Calculated properties

crystal & space group & theory & mean electron mass [electron masses] \\
\hline
AgScS2 & P3m1 & r²SCAN-L & 0.99 \\
BaMgSe2 & Pmmn & DFT-PBEsol & 0.50 \\
CdHgMg$_5$S$_7$ & R3m, no. 160 & DFT-PBEsol & 0.21 \\
Cs$_2$PbCl$_2$Br$_2$ & I4/mmm, no. 139 & mBEEF & 0.36 \\